Calculated properties

Q: What does DFT-PBEsol give for the neutral oxygen vacancy (V_O) (site 2 of 2) in O3 W1 (P4/mmm) (in-plane strain: +2% biaxial, plane: (001), cell size: 32 atoms, μ_O at the O-rich limit) (remark: doubtful)?
A: The defect formation enthalpy ΔHf is 3.13 eV.

Task: estimate the DFT-PBE result for the C1 Ge1 (11-20) surface (R-3m) (6.5 Å slab).
Answer: nearest-neighbor distance averaged over all atoms 1.720 Å, separation of the film's two opposite outermost atomic planes 5.267 Å and min. internuclear distance 1.323 Å

Q: What does PBE+D3(BJ) give for the As2 Ga3 Sb1 (11-20) surface (P3m1) (8.3 Å slab)?
A: The conduction band minimum below the vacuum level is 3.94 eV.

Task: estimate the DFT-PBEsol result for the (001) surface of CsCNO (Pnma) (11.2 Å film).
Answer: valence band maximum below the vacuum level 5.71 eV

Task: estimate the optB88-vdW result for a neutral interstitial fluorine atom (F_i) in Nb2 O5 (Pbam) (supercell of 28 atoms).
Answer: calculated ε(lowest unoccupied) − ε(highest occupied) 0.745 eV

Q: What does DFT (LDA) give for Cs1 F12 K1 Rb2 Zr2 (P3m1) (remark: doubtful: it includes the strain energy of another functional's geometry)?
A: The enthalpy of formation is -3.59 eV atom⁻¹.

Q: What does DFT-PBE give for the Co1 Ir1 (11-20) surface (R-3m) (6.7 Å slab) (remark: not the ground state)?
A: The total magnetic moment per atom is 1.01 μ_B/atom.

Task: estimate the vdW-DF-cx result for a neutral calcium self-interstitial (Ca_i) in C1 Ca1 F1 K1 O3 (P-6m2) (supercell of 28 atoms).
Answer: calculated maximum gap around the Fermi energy 2.312 eV and calculated ε(lowest unoccupied) − ε(highest occupied) 1.843 eV

Task: estimate the DFT-HSE06 result for As3 O16 Sb1 Ta4 (P2) (remark: doubtful: the step to a band edge, which was taken from another method's bands, may not hold here).
Answer: calculated band-gap energy 4.20 eV

Q: What does DFT-PBEsol give for barium on the lanthanum site (Ba_La) in K1 La1 S4 Si1 (P2_1/m) (substituted fraction x = 1/4)?
A: The substitutional energy is 1.93 eV.

Q: What does DFT-PBEsol give for the N1 W1 (10-10) surface (P6_3/mmc) (7.3 Å slab)?
A: The surface energy γ is 2.35 J m⁻².

Task: estimate the DFT-PBE result for a neutral carbon self-interstitial (C_i) in C3 Ge1 Si4 (P-43m) (32-atom supercell, referenced to the pure elements).
Answer: defect formation enthalpy ΔHf 0.97 eV

Q: What does DFT-HSE06 give for copper on the zinc site (Cu_Zn) in Mg2 O3 Zn1 (P-6m2) (substituted fraction x = 1/6)?
A: The calculated maximum gap around the Fermi energy is 3.334 eV, the calculated ε(lowest unoccupied) − ε(highest occupied) is 3.334 eV, the total spin magnetic moment of the cell is 1 μB and the maximum spin magnetic moment on a single atom is 0.726 μB.

Q: What does DFT-PBE give for cadmium on the gallium site (Cd_Ga) in As1 Ga1 In1 P1 (R3m) (25% Cd substitution)?
A: The lattice parameter a is 4.175 Å, the c is 20.42 Å, the average distance from the dopant site to its 4 nearest neighbors is 2.595 Å and the volume change per atom is 2.352 %.

Task: estimate the DFT-r2SCAN result for orthorhombic tridymite (SiO2) (C222_1).
Answer: calculated maximum gap around the Fermi energy 6.222 eV and calculated ε(lowest unoccupied) − ε(highest occupied) 6.222 eV
In the lab, SiO2 (phase not stated) shows a band gap of 9.0 eV (300 K).

Task: estimate the DFT (LDA) result for the monoclinic HfO2 (001) surface (10.3 Å slab).
Answer: conduction band minimum below the vacuum level 3.77 eV
In the lab, HfO2 (phase not stated) shows an electron affinity of 2.7 eV.